r²SCAN+rVV10 predicts that the etch step (*Si)3Si• + SF4(g) → (*Si)3SiF + SF3(g) (the dangling bond taking F from SF4) on Si(111) with one F bonded to every outermost Si atom (1.15 nm² cell) (remark: not checked against measurements) has an adsorption energy before reaction (negative if bound) of -0.36 eV, a reaction energy (from the separated reactants to the separated products) of -1.60 eV, a reaction energy (from the separated reactants to the adsorbed products, before desorption) of -1.77 eV and a desorption energy of the gaseous product of 0.16 eV.
rev-vdW-DF2//r²SCAN+rVV10 gives the etch step (*O)SiF3 + CH3F(g) → *OCH3 + SiF4(g) (CH3F breaking the last Si-O back bond; once the site has reacted with 2 HF) on crystalline SiO2 in the α-cristobalite form, (101) face, with 4.9 F atoms/nm² (1.63 nm² cell) (remark: not checked against measurements) an adsorption energy before reaction (negative if bound) of -0.37 eV, a reaction energy (from the separated reactants to the separated products) of -0.34 eV, a reaction energy (from the separated reactants to the adsorbed products, before desorption) of -0.46 eV and a desorption energy of the gaseous product of 0.12 eV.